Within r2SCAN + transition-state theory with a kT/h prefactor, a regular Si-Si bond near the SiO₂/Si₀.₇₅Ge₀.₂₅(001) interface with Si₀.₇₅Ge₀.₂₅ strained to Si (1.6 Å into the Si0.75Ge0.25 from interface 1, total charge 0, reaction: Si-Si + NH3 → Si-NH2 + H-Si) (remark: one path at one site in one model; the start differs between HSE06 and r2SCAN; not checked against measurements) is found to have a common logarithm of the forward rate coefficient in s⁻¹, with zero-point correction, at 125 °C of -15.2 and a common logarithm of the forward rate coefficient in s⁻¹, with zero-point correction, at 400 °C of -3.5.
Within r2SCAN + transition-state theory with a kT/h prefactor, an O vacancy near the interface of amorphous HfO2 on amorphous In3GaZn2O8 (2.9 Å into the amorphous In3GaZn2O8 from interface 1, total charge +2, reaction: H in the O vacancy + H on a nearby anion → the vacancy + H2) (remark: one path at one site in one model; an end point may not be fully relaxed; more than one step, with one saddle converged; not checked against measurements) is found to have a common logarithm of the forward rate coefficient in s⁻¹, with zero-point correction, at 125 °C of 5.2, a common logarithm of the forward rate coefficient in s⁻¹, with zero-point correction, at 400 °C of 8.6, a log10 kr (s⁻¹, ZPE-corrected, T = 125 °C) of 7.6 and a log10 kr (s⁻¹, ZPE-corrected, T = 400 °C) of 10.0.
Within HISS + transition-state theory with a kT/h prefactor, the nitrogen dangling bond with two Si back-bond neighbors near the interface between nitrided SiO₂ and Si(001) (1.9 Å into the amorphous SiO2 from interface 2, total charge 0, reaction: N-H → bare N + H on a nearby anion) (remark: one path at one site in one model; not checked against measurements) is found to have a common logarithm of the forward rate coefficient in s⁻¹, with zero-point correction, at 125 °C of -27.7, a common logarithm of the forward rate coefficient in s⁻¹, with zero-point correction, at 400 °C of -10.9, a log10 kr (s⁻¹, ZPE-corrected, T = 125 °C) of 5.8 and a log10 kr (s⁻¹, ZPE-corrected, T = 400 °C) of 8.9.
Within r2SCAN+rVV10 + transition-state theory with a kT/h prefactor, a threefold-coordinated C atom (Si_3≡C•) near the interface of SiO₂ on polar 4H-SiC faces (0.8 Å into the 4H-SiC from interface 2, the C face, (000-1), of 4H-SiC against SiO2, total charge 0, reaction: C• + NH3 → C-NH2 + H) (remark: one path at one site in one model; not checked against measurements) is found to have a common logarithm of the forward rate coefficient in s⁻¹, with zero-point correction, at 125 °C of -25.3, a common logarithm of the forward rate coefficient in s⁻¹, with zero-point correction, at 400 °C of -9.4, a log10 kr (s⁻¹, ZPE-corrected, T = 125 °C) of 1.2 and a log10 kr (s⁻¹, ZPE-corrected, T = 400 °C) of 6.2.
Within r2SCAN + transition-state theory with a kT/h prefactor, a Ge dangling bond (backed by two Ge and one Si) near the interface of SiO2 on relaxed Si0.25Ge0.75(001) (0.5 Å into the Si0.25Ge0.75 from interface 2, total charge +1, reaction: Ge-H + H in a bond of the channel → bare Ge + H2) (remark: one path at one site in one model; the reactants have a lower arrangement; the same calculation in HSE06 missed its lab check) is found to have a common logarithm of the forward rate coefficient in s⁻¹, with zero-point correction, at 125 °C of 1.6 and a common logarithm of the forward rate coefficient in s⁻¹, with zero-point correction, at 400 °C of 6.4.
Within HISS + transition-state theory with a kT/h prefactor, missing O atom near the interface of amorphous Al₂O₃ with amorphous InGaZnO₄ (1.5 Å into the amorphous InGaZnO4 from interface 1, total charge +2, reaction: H in the O vacancy + H on a nearby anion → the vacancy + H2) (remark: one path at one site in one model; not checked against measurements) is found to have a common logarithm of the forward rate coefficient in s⁻¹, with zero-point correction, at 125 °C of -4.1 and a common logarithm of the forward rate coefficient in s⁻¹, with zero-point correction, at 400 °C of 3.1.
Within r2SCAN+rVV10 + transition-state theory with a kT/h prefactor, oxygen vacancy near the Si₄O₅N₂/Si(001) interface (0.8 Å into the amorphous Si4O5N2 from interface 1, total charge 0, reaction: among the atoms of Si-Si + H2, a step that breaks H-H and forms Si-H and Si-H) (remark: one path at one site in one model; a more direct path may be much lower; not checked against measurements) is found to have a common logarithm of the forward rate coefficient in s⁻¹, with zero-point correction, at 125 °C of 4.5, a common logarithm of the forward rate coefficient in s⁻¹, with zero-point correction, at 400 °C of 8.2, a log10 kr (s⁻¹, ZPE-corrected, T = 125 °C) of -20.0 and a log10 kr (s⁻¹, ZPE-corrected, T = 400 °C) of -6.3.
an O vacancy near the interface of a HfO₂ and SiO₂ bilayer on Si(001), HfO₂ outermost (4.5 Å into the amorphous HfO2 from interface 2, the first interface of SiO2 with HfO2, total charge 0, reaction: the O vacancy + H2 → 2 H on its cations) was studied in r2SCAN + transition-state theory with a kT/h prefactor (remark: one path at one site in one model; not checked against measurements), where its common logarithm of the forward rate coefficient in s⁻¹, with zero-point correction, at 125 °C equals 10.1, its common logarithm of the forward rate coefficient in s⁻¹, with zero-point correction, at 400 °C equals 11.5, its log10 kr (s⁻¹, ZPE-corrected, T = 125 °C) equals -10.7 and its log10 kr (s⁻¹, ZPE-corrected, T = 400 °C) equals -0.8.
Within r2SCAN+rVV10 + transition-state theory with a kT/h prefactor, a Si dangling bond (backed by one Ge, one O and one Si) near the interface of HfO2/SiO2 on Si0.75Ge0.25(001) strained to Si (0.6 Å into the Si0.75Ge0.25 from interface 1, the upper (001) face of Si0.75Ge0.25 against SiO2, total charge 0, reaction: Si-H + HCl → Si-Cl + H2) (remark: one path at one site in one model; an end point may not be fully relaxed; not checked against measurements) is found to have a common logarithm of the forward rate coefficient in s⁻¹, with zero-point correction, at 125 °C of -20.1, a common logarithm of the forward rate coefficient in s⁻¹, with zero-point correction, at 400 °C of -6.4, a log10 kr (s⁻¹, ZPE-corrected, T = 125 °C) of -15.4 and a log10 kr (s⁻¹, ZPE-corrected, T = 400 °C) of -3.6.
an O vacancy near the interface of Al2O3 on cation-terminated In0.5Ga0.5As(001) (0.1 Å into the In0.5Ga0.5As from interface 1, the upper cation-terminated (001) face of In0.5Ga0.5As against Al2O3, total charge 0, reaction: the O vacancy + H2 → 2 H on its cations) was studied in r2SCAN + transition-state theory with a kT/h prefactor (remark: one path at one site in one model; an end point may not be fully relaxed; not checked against measurements), where its common logarithm of the forward rate coefficient in s⁻¹, with zero-point correction, at 125 °C equals -11.8 and its common logarithm of the forward rate coefficient in s⁻¹, with zero-point correction, at 400 °C equals -1.5.
Within HISS + transition-state theory with a kT/h prefactor, V_O near the a-SiO₂/a-InGaZnO₄ interface, model 2 (2.1 Å into the amorphous InGaZnO4 from interface 2, total charge +2, reaction: H in the O vacancy + H on a nearby anion → the vacancy + H2) (remark: one path at one site in one model; an end point may not be fully relaxed; not checked against measurements) is found to have a common logarithm of the forward rate coefficient in s⁻¹, with zero-point correction, at 125 °C of -0.3 and a common logarithm of the forward rate coefficient in s⁻¹, with zero-point correction, at 400 °C of 5.4.
a single O vacancy in the near-interface region of an amorphous SiO₂/(-201)-oriented β-Ga₂O₃ structure (1.0 Å into the β-Ga2O3 from interface 1, total charge 0, reaction: the O vacancy + H2 → 2 H on its cations) was studied in HISS + transition-state theory with a kT/h prefactor (remark: one path at one site in one model; not checked against measurements), where its common logarithm of the forward rate coefficient in s⁻¹, with zero-point correction, at 125 °C equals -11.5, its common logarithm of the forward rate coefficient in s⁻¹, with zero-point correction, at 400 °C equals -1.3, its log10 kr (s⁻¹, ZPE-corrected, T = 125 °C) equals -16.1 and its log10 kr (s⁻¹, ZPE-corrected, T = 400 °C) equals -4.0.
Within r2SCAN + transition-state theory with a kT/h prefactor, regular Zn–O bond near the interface between amorphous InGaZn₄O₇ and amorphous Al₂O₃ on top of it (0.1 Å into the amorphous InGaZn4O7 from interface 2, total charge 0, reaction: Zn-O + H2 → Zn-H + H-O) (remark: one path at one site in one model; not checked against measurements) is found to have a common logarithm of the forward rate coefficient in s⁻¹, with zero-point correction, at 125 °C of 2.0, a common logarithm of the forward rate coefficient in s⁻¹, with zero-point correction, at 400 °C of 6.7, a log10 kr (s⁻¹, ZPE-corrected, T = 125 °C) of 2.0 and a log10 kr (s⁻¹, ZPE-corrected, T = 400 °C) of 6.7.
Within HISS + transition-state theory with a kT/h prefactor, a Si dangling bond (backed by three Si, a centre of the Pb family) near the interface of Si₂N₂O/Si(001) (0.8 Å into the Si from interface 1, total charge +1, reaction: among the atoms of Si-H + H in a bond of the channel, a step that breaks Si-H and forms Si-Si and H-H) (remark: one path at one site in one model; a more direct path may be much lower; the H2 is bound to the site; the same calculation in HSE06 missed its lab check) is found to have a common logarithm of the forward rate coefficient in s⁻¹, with zero-point correction, at 125 °C of -3.0, a common logarithm of the forward rate coefficient in s⁻¹, with zero-point correction, at 400 °C of 3.8, a log10 kr (s⁻¹, ZPE-corrected, T = 125 °C) of 5.7 and a log10 kr (s⁻¹, ZPE-corrected, T = 400 °C) of 8.9.
regular O atom near the a-HfO₂/a-InGaZnO₄ interface (5.6 Å into the amorphous HfO2 from interface 2, total charge +1, reaction: among the atoms of O-H, a step that breaks O-H and forms Zn-O, Hf-O, Hf-H and O-H) was studied in r2SCAN + transition-state theory with a kT/h prefactor (remark: one path at one site in one model; a more direct path may be much lower; not checked against measurements), where its common logarithm of the forward rate coefficient in s⁻¹, with zero-point correction, at 125 °C equals 0.6, its common logarithm of the forward rate coefficient in s⁻¹, with zero-point correction, at 400 °C equals 5.9, its log10 kr (s⁻¹, ZPE-corrected, T = 125 °C) equals -4.8 and its log10 kr (s⁻¹, ZPE-corrected, T = 400 °C) equals 2.7.
Within RPBE + transition-state theory with a kT/h prefactor, an O vacancy near the interface of GeO2 on Ge(001) (0.6 Å into the amorphous GeO2 from interface 1, total charge 0, reaction: Ge-Ge + H2O → Ge-OH + H-Ge) (remark: one path at one site in one model; an end point may not be fully relaxed; may include a change elsewhere in the stack; the path dips below its start; not checked against measurements) is found to have a common logarithm of the forward rate coefficient in s⁻¹, with zero-point correction, at 125 °C of 7.7 and a common logarithm of the forward rate coefficient in s⁻¹, with zero-point correction, at 400 °C of 10.0.